[HSE06@PBE] Hf3SnO8 in P-4m2, 6 GPa: computed band gap Eg = 4.37 eV
[r2SCAN+D3(BJ)] beta-Ge3N4: volume per atom = 12.3 A^3/atom
[GGA-PBE] LuInGa2O6 in P-3m1: average electron effective mass = 0.28 m_e
[r²SCAN] TiWO5 in Pmn2_1, +2% axial strain in the [010] direction: volume per atom = 13.3 A^3/atom
[rev-vdW-DF2] SnSi2 in Fm-3m: DOS within ~0.2 eV of EF = 0.619 states/eV per atom, mean magnitude of the group velocity on the Fermi surface = 10.35 10⁵ m/s
[GW (G0W0 from PBE)] ordered Ge0.4Si0.6C in P3m1: computed band gap Eg = 2.60 eV
[PBEsol+SOC] Mg4As2Se in P-6m2: volume per atom = 27.1 A^3/atom
[rev-vdW-DF2] Ge4STe3 in Pm, +2.25% biaxial strain in the (001) plane, other dimensions held: average distance from each atom to its closest neighbor = 2.727 Å, distance from germanium to the closest atom in its first coordination shell = 2.496 Å, longest Ge bond length in the first coordination shell = 3.289 Å